Calculated properties

At the PBEsol level, cubic Cs$_{2}$KIrO$_{6}$ (Fm$\bar{3}$m) shows a mean electron effective mass of 1.04 m_e. According to GLLB-SC, monoclinic Ba$_{2}$SiTeSe$_{3}$ (P2$_{1}$/m) has a mean electron effective mass of 0.63 m_e. According to PBEsol, orthorhombic Hf$_{3}$SnO$_{8}$ (Cmmm) has a mean electron effective mass of 0.66 m_e. According to SCAN, AlGaN2 (P3m1) (-2.4% uniaxial strain along [0001]) has a mean electron effective mass of 0.24 m_e. At the PBEsol level, triclinic Cs$_{2}$PbO$_{2}$ (P$\bar{1}$) shows a mean electron effective mass of 0.77 m_e. At the HSE06+D3(BJ) level, monoclinic CCl$_{3}$F$_{3}$Si (C2/m) (remark: doubtful) shows a mean electron effective mass of 2.07 m_e. According to r2SCAN, monoclinic SbGaCl$_{6}$ (C2) has a mean electron effective mass of 1.52 m_e. At the TASK level, tetragonal Na$_{3}$AsS$_{4}$ (sodium tetrathioarsenate) (I$\bar{4}$2m) (remark: doubtful) shows a mean electron effective mass of 2.37 m_e. At the GLLB-SC level, monoclinic Mg$_{2}$Cd$_{8}$S$_{6}$TeSe$_{3}$ (Pm) shows a mean electron effective mass of 0.17 m_e. According to MS1, triclinic C$_{2}$H$_{7}$N$_{3}$O$_{2}$ (P$\bar{1}$) has a mean electron effective mass of 3.37 m_e. At the PBEsol level, monoclinic Zn$_{3}$SeTe$_{2}$ (Cc) shows a mean electron effective mass of 0.08 m_e. According to r2SCAN, ScTlF6 (R-3) has a mean electron effective mass of 0.88 m_e.